{"compound": "CeEuAl2O6", "space_group": "Imm2", "method": "r2SCAN", "DOS(E_F) [per eV per atom]": 1.00}
{"compound": "F₆GaInK₂", "space_group": "R3̄, No. 148", "method": "r2SCAN", "Ga 4s orbital occupancy per atom": 0.4, "normalized first moment of the occupied Ga 4s projected density of states about the VBM [eV]": -7.20, "Ga 4p orbital occupancy per atom": 0.6, "normalized first moment of the occupied Ga 4p projected density of states about the VBM [eV]": -5.18, "F 2p orbital occupancy per atom": 5.6, "normalized first moment of the occupied F 2p projected density of states about the VBM [eV]": -3.86}
{"compound": "Ba2SrSi6O12N2", "space_group": "P-3", "method": "r2SCAN", "CBM effective mass [m0]": 0.50}
{"compound": "Ag2NiInF8", "space_group": "P2/m", "method": "HSE06", "maximum magnitude of the atomic-sphere moment μ(Ni) [Bohr magnetons]": 1.73, "maximum magnitude of the atomic-sphere moment μ(Ag) [Bohr magnetons]": 0.33}